* bare Ru(0001), reaction Ru(cymene)(chd) → Ru(cymene)* + chd* (Ru(cymene)(chd) = (1,3-cyclohexadiene)(p-cymene)ruthenium) at a full inhibitor layer of acetylacetone (enol) (bound by Hacac → C5H7O2* + ½ H2; 2.5 per nm²), 1.57 nm² cell, gas at 10 Pa: transition-state theory on rev-vdW-DF2//r2SCAN+rVV10 (remark: not checked against measurements; from a constrained structure, not a true saddle; its electronic state is in doubt; the final products' energy is unknown; the inhibitors move aside, over an unknown barrier; with estimated vibrations) log10 of the net rate per site in s⁻¹, ignoring competing reactions (150 °C) -35.9, log10 of the net rate per site in s⁻¹, ignoring competing reactions (250 °C) -29.6, log10 of the net rate per site in s⁻¹, ignoring competing reactions (350 °C) -25.3
* gaseous CuCp(OH2): PBE0-D3(BJ) shortest Cu-C distance (centre to ligand) 1.994 Å, longest Cu-C distance (centre to ligand) 2.561 Å, Cu-O distance (centre to ligand) 1.960 Å, intrinsic atomic orbital charge on the central Cu 0.72 e, Bader charge on the central Cu 0.51 e
* the gas-phase protolysis Si(CH3)3(N(CH3)2) + CH3OH → Si(CH3)3(OCH3) + HN(CH3)2: transition-state theory with Eckart tunneling on r2SCAN-D4//ωB97X-D3(BJ) (remark: the same calculation in ωB97M-V missed its lab check on rates) log10 of the rate constant in cm³ molecule⁻¹ s⁻¹ (100 °C, high-pressure limit) -24.3, log10 of the rate constant in cm³ molecule⁻¹ s⁻¹ (200 °C, high-pressure limit) -22.3, log10 of the rate constant in cm³ molecule⁻¹ s⁻¹ (300 °C, high-pressure limit) -21.0, log10 of the rate constant in cm³ molecule⁻¹ s⁻¹ (400 °C, high-pressure limit) -20.1
* amorphous In-Ga-Zn-O (In:Ga:Zn = 2:1:2), H atom (neighbours In at 1.70 Å (which has 4 O), In at 2.11 Å (5 O); nearest O at 2.26 and 2.40 Å) at an O vacancy holding one H (charge -1; as H on metal; the missing O was bonded to 3 In and 1 Ga; nearest metals Ga at 1.6 Å, In at 2.2 Å, In at 2.4 Å, In at 2.5 Å and Ga at 3.4 Å): LAK on r2SCAN geometries (remark: such values missed their lab check, which had only other elements; a learned potential made the glass; it may ionize in a larger cell; metals trap two of the electrons, and in HSE06 such forms are almost never as stable as charge +1; includes a lasting rearrangement of the glass) quadrupole coupling C_Q of ²H 0.074 MHz, field-gradient asymmetry η 0.13